First-principles data

crystal	space group	case	observed	method	remark	result
magnesium aluminium oxide spinel	-	temperature: 300	thermal conductivity 15.1 W/(m K) (spinel, ceramic)	Boltzmann equation in r²SCAN	-	r2SCAN BTE lattice thermal conductivity at 300 K, averaged over x, y and z 35.69 W/(m K); smallest principal value of the lattice thermal conductivity tensor at 300 K from the Boltzmann transport equation with r²SCAN 35.69 W/(m K); anisotropy factor κ_lat(max)/κ_lat(min) at T = 300 K from the BTE with the r2SCAN meta-GGA 1.00; mean phonon Γ/ω at 300 K (r2SCAN BTE) 0.77 %; ratio of coherence conductivity κ_c to total lattice thermal conductivity κ_L at 300 K (BTE with the r2SCAN functional) 3.40 %
Hf₂(BO₄)(PO₄)	No. 119	temperature: 300	-	Boltzmann equation in r²SCAN	-	r2SCAN BTE lattice thermal conductivity at 300 K, averaged over x, y and z 18.26 W/(m K); lowest directional κ_L at 300 K (r2SCAN) 17.0 W/(m K); anisotropy factor κ_lat(max)/κ_lat(min) at T = 300 K from the BTE with the r2SCAN meta-GGA 1.22; mean phonon Γ/ω at 300 K (r2SCAN BTE) 1.05 %; ratio of coherence conductivity κ_c to total lattice thermal conductivity κ_L at 300 K (BTE with the r2SCAN functional) 2.24 %
MgTe	F-43m	temperature: 300	-	Boltzmann equation in r²SCAN+rVV10	-	r2SCAN BTE lattice thermal conductivity at 300 K, averaged over x, y and z 15.29 W/(m K); smallest principal value of the lattice thermal conductivity tensor at 300 K from r²SCAN with van der Waals interactions 15.3 W/(m K); anisotropy factor κ_lat(max)/κ_lat(min) at T = 300 K from the BTE with the r2SCAN meta-GGA 1.00; mean phonon Γ/ω at 300 K (r2SCAN BTE) 0.83 %; ratio of coherence conductivity κ_c to total lattice thermal conductivity κ_L at 300 K (BTE with the r2SCAN functional) 0.72 %
Ba₂AuP	No. 225	temperature: 300	-	Boltzmann equation in r²SCAN+rVV10	-	r2SCAN BTE lattice thermal conductivity at 300 K, averaged over x, y and z 1.27 W/(m K); smallest principal value of the lattice thermal conductivity tensor at 300 K from the Boltzmann transport equation with r²SCAN 1.27 W/(m K); anisotropy factor κ_lat(max)/κ_lat(min) at T = 300 K from the BTE with the r2SCAN meta-GGA 1.00; mean phonon Γ/ω at 300 K (r2SCAN BTE) 3.52 %; ratio of coherence conductivity κ_c to total lattice thermal conductivity κ_L at 300 K (BTE with the r2SCAN functional) 7.85 %
LaY(BO₃)₂	No. 14	temperature: 300	-	Boltzmann equation in r²SCAN	-	r2SCAN BTE lattice thermal conductivity at 300 K, averaged over x, y and z 1.70 W/(m K); anisotropy factor κ_lat(max)/κ_lat(min) at T = 300 K from the BTE with the r2SCAN meta-GGA 1.21; r2SCAN average phonon linewidth-to-frequency ratio at 300 K 3.4 %; ratio of coherence conductivity κ_c to total lattice thermal conductivity κ_L at 300 K (BTE with the r2SCAN functional) 29.88 %
ordered Ga₀.₅Al₁.₅O₃	No. 146	temperature: 300, grain: 20	-	Boltzmann equation in r²SCAN	-	r2SCAN BTE lattice thermal conductivity at 300 K, averaged over x, y and z 18.61 W/(m K); smallest principal value of the lattice thermal conductivity tensor at 300 K from the Boltzmann transport equation with r²SCAN 18.11 W/(m K); anisotropy factor κ_lat(max)/κ_lat(min) at T = 300 K from the BTE with the r2SCAN meta-GGA 1.08; mean phonon Γ/ω at 300 K (r2SCAN BTE) 1.01 %; ratio of coherence conductivity κ_c to total lattice thermal conductivity κ_L at 300 K (BTE with the r2SCAN functional) 2.41 %; r2SCAN orientationally averaged lattice thermal conductivity κ_lat for 20 nm grains at 300 K 5.9 W/(m K)
Ba₁₀Ru₆O₃₁	No. 157	temperature: 300	-	Boltzmann equation in r²SCAN	without scattering by spins	r2SCAN BTE lattice thermal conductivity at 300 K, averaged over x, y and z 1.03 W/(m K); smallest principal value of the lattice thermal conductivity tensor at 300 K from the Boltzmann transport equation with r²SCAN 1.03 W/(m K); anisotropy factor κ_lat(max)/κ_lat(min) at T = 300 K from the BTE with the r2SCAN meta-GGA 1.00
Li₃Hf₂Zr₂Ni₄In₃Pb	No. 8	temperature: 300	-	Boltzmann equation in r²SCAN	-	r2SCAN BTE lattice thermal conductivity at 300 K, averaged over x, y and z 5.34 W/(m K); smallest principal value of the lattice thermal conductivity tensor at 300 K from the Boltzmann transport equation with r²SCAN 4.97 W/(m K); anisotropy factor κ_lat(max)/κ_lat(min) at T = 300 K from the BTE with the r2SCAN meta-GGA 1.15; mean phonon Γ/ω at 300 K (r2SCAN BTE) 0.63 %; ratio of coherence conductivity κ_c to total lattice thermal conductivity κ_L at 300 K (BTE with the r2SCAN functional) 2.33 %
ScTiSbO₆	No. 149	temperature: 300	-	Boltzmann equation in r²SCAN	-	r2SCAN BTE lattice thermal conductivity at 300 K, averaged over x, y and z 7.41 W/(m K); lowest directional κ_L at 300 K (r2SCAN) 6.60 W/(m K); anisotropy factor κ_lat(max)/κ_lat(min) at T = 300 K from the BTE with the r2SCAN meta-GGA 1.17; mean phonon Γ/ω at 300 K (r2SCAN BTE) 2.09 %; ratio of coherence conductivity κ_c to total lattice thermal conductivity κ_L at 300 K (BTE with the r2SCAN functional) 4.34 %
NiPtS2Cl2	P-3m1	temperature: 300	-	Boltzmann equation in r²SCAN+rVV10	without scattering by spins	r2SCAN BTE lattice thermal conductivity at 300 K, averaged over x, y and z 26.56 W/(m K); smallest principal value of the lattice thermal conductivity tensor at 300 K from the Boltzmann transport equation with r²SCAN 0.68 W/(m K); κ_L,max/κ_L,min (r2SCAN+vdW, 300 K) 58.3
Sr4PtAs2	I-42d	temperature: 300	-	Boltzmann equation in r²SCAN+rVV10	-	r2SCAN BTE lattice thermal conductivity at 300 K, averaged over x, y and z 1.20 W/(m K); smallest principal value of the lattice thermal conductivity tensor at 300 K from the Boltzmann transport equation with r²SCAN 1.12 W/(m K); anisotropy factor κ_lat(max)/κ_lat(min) at T = 300 K from the BTE with the r2SCAN meta-GGA 1.20; mean phonon Γ/ω at 300 K (r2SCAN BTE) 2.13 %; ratio of coherence conductivity κ_c to total lattice thermal conductivity κ_L at 300 K (BTE with the r2SCAN functional) 18.28 %
ZnBeO₂	No. 122	temperature: 300	-	Boltzmann equation in r²SCAN	-	r2SCAN BTE lattice thermal conductivity at 300 K, averaged over x, y and z 26.73 W/(m K); smallest principal value of the lattice thermal conductivity tensor at 300 K from the Boltzmann transport equation with r²SCAN 23.44 W/(m K); anisotropy factor κ_lat(max)/κ_lat(min) at T = 300 K from the BTE with the r2SCAN meta-GGA 1.21; mean phonon Γ/ω at 300 K (r2SCAN BTE) 0.90 %; ratio of coherence conductivity κ_c to total lattice thermal conductivity κ_L at 300 K (BTE with the r2SCAN functional) 1.13 %